Simulation summary

[DFT-LDA] VSnS3Te (P3m1), neutral S-on-Te antisite, 24-atom cell: density of states N(E) averaged over approximately E_F ± 0.4 eV = 0.464 states/eV per atom, spin polarization ratio near the Fermi energy = 59.70 %, total magnetization of the cell = 4.421 μB, largest local magnetic moment (spin contribution) = 1.194 μB
[HSE06 hybrid DFT] TiNbSi₂As₂ (P4mm): density of states N(E) averaged over approximately E_F ± 0.4 eV = 0.245 states/eV per atom
[HSEsol] TiRu₃Al₂ (P4/mmm), neutral ruthenium vacancy (next to 8 Al), 24-atom cell (remark: doubtful): density of states N(E) averaged over approximately E_F ± 0.4 eV = 0.366 states/eV per atom
[HISS] LaAuGe (P6̄m2), zinc-on-germanium substitution, 1 in 12: density of states N(E) averaged over approximately E_F ± 0.4 eV = 0.431 states/eV per atom
[MS-PBEl] D022 tantalum trialuminide: density of states N(E) averaged over approximately E_F ± 0.4 eV = 0.186 states/eV per atom
[r2SCAN+rVV10] Y₂Ni₄CuP₃ (P4̄m2), neutral copper vacancy, 40-atom cell: density of states N(E) averaged over approximately E_F ± 0.4 eV = 0.493 states/eV per atom
[r2SCAN+SOC] MgPd₅Te (P4/mmm): density of states N(E) averaged over approximately E_F ± 0.4 eV = 0.289 states/eV per atom
[HSEsol] Ba₂MgAg₃Zn₄ (P4̄m2), neutral silver antisite on the zinc site (site 2 of 3), 30-atom cell: density of states N(E) averaged over approximately E_F ± 0.4 eV = 0.467 states/eV per atom